DFT results

[optB88-vdW] Cd2Hg2ZnS5 (space group Cm, monoclinic), (010) slab, 6.1 Å thick: E_vac − E_CBM = 4.39 eV
[vdW-DF3-opt2] CaSnN2 (space group R-3m, rhombohedral), (11-20) slab, 13.2 Å thick: E_vac − E_CBM = 3.67 eV
[GGA-PBEsol] ZnAlAsSe (space group R3m, rhombohedral), (11-20) slab, 6.0 Å thick: E_vac − E_CBM = 4.58 eV
[GAM] LiSnAs (space group R-3m, rhombohedral), (10-11) slab, 3.6 Å thick: E_vac − E_CBM = 3.45 eV
[GGA-PBEsol] CaSnO3, (110) film, about 12 Å thick (on the ordered crystal's own axes): E_vac − E_CBM = 4.03 eV
[r²SCAN] Sc2S3 (space group C2/c, monoclinic), (010) slab, 16.3 Å thick: E_vac − E_CBM = 4.34 eV
[TPSS] Al2AsBi (space group I-42d, tetragonal), (110) slab, 10.6 Å thick: E_vac − E_CBM = 4.27 eV
[HSE] CdHgS2 (space group P3m1, trigonal), (11-20) slab, 4.1 Å thick: E_vac − E_CBM = 3.64 eV
[HSE] LaBiO4 (space group C2/c), (001) surface, 8.3 Å film: E_vac − E_CBM = 4.39 eV
[HSE] KSrRhH6 (space group F-43m, cubic), (110) slab, 5.4 Å thick: E_vac − E_CBM = 1.11 eV
[GAM] In5AsSb4 (space group I-4, tetragonal), (100) slab, 5.1 Å thick: E_vac − E_CBM = 4.13 eV
[GGA-PBEsol] clinopyroxene CaFeGe2O6, (001) slab, 10.4 Å thick: E_vac − E_CBM = 3.22 eV